{"formula": "V₂Mo₅", "sg": "No. 12", "xc": "HISS", "density of states N(E) averaged over approximately EF ± 0.2 eV [states/eV per atom]": 0.408}
{"formula": "IrCu2Al3", "sg": "P4/mmm", "case": "neutral Cu vacancy, 24-atom cell, from the pure elements", "xc": "rev-vdW-DF2", "remark": "doubtful: it includes the strain energy of another functional's geometry", "E_form [eV]": 0.10}
{"formula": "Cs₂PdH₂", "sg": "No. 58", "case": "(001) face, 8.1 Å thick", "xc": "HSE", "theoretical Eg^dir [eV]": 2.224}
{"formula": "In2GaAlSe6", "sg": "C2/c", "case": "(010) surface, 8.2 Å film", "xc": "HSE", "theoretical Eg^dir [eV]": 1.371}
{"formula": "LiCrCoIO₆", "sg": "No. 146", "xc": "TASK", "maximum local spin moment [Bohr magnetons]": 3.021}
{"formula": "Ga₄AlN₂As₃", "sg": "No. 160", "case": "(112̄0) face, 7.3 Å thick", "xc": "BEEF-vdW", "valence band maximum below the vacuum level [eV]": 5.29}
{"formula": "BiGaO₃", "sg": "No. 148", "case": "N dopant on an O site, 1 out of 24", "xc": "MACE-MPA-0 (machine-learned potential)", "substitutional energy [eV]": 4.19}
{"formula": "FePd₂O₆", "case": "sheet", "xc": "r²SCAN+rVV10", "density of states N(E) averaged over approximately EF ± 0.4 eV [states/eV per atom]": 0.321, "electron spin polarization in an energy window around EF [%]": 90.13, "maximum local spin moment [Bohr magnetons]": 3.437}
{"formula": "In₇P₃As₄", "sg": "No. 146", "case": "Sn dopant on an As site (site 2 of 2), 1 out of 8", "xc": "GGA-PBEsol", "remark": "doubtful", "net spin magnetic moment per cell [Bohr magnetons]": 0.154, "maximum local spin moment [Bohr magnetons]": 0.022}
{"formula": "V₃Ru₅", "sg": "No. 55", "case": "(100) face, 13.0 Å thick", "xc": "GGA-PBEsol", "vacuum work function [eV]": 4.27}
{"formula": "YRhPdZn", "sg": "No. 216", "case": "(110) face, 11.4 Å thick", "xc": "r²SCAN+D3(BJ)-ATM", "surface energy σ [J/m^2]": 1.37}
{"formula": "MgInCl₃", "sg": "No. 221", "case": "Br dopant on a Cl site, 1 out of 24", "xc": "HSE", "remark": "doubtful: it includes the strain energy of another functional's geometry", "substitutional energy [eV]": 0.50}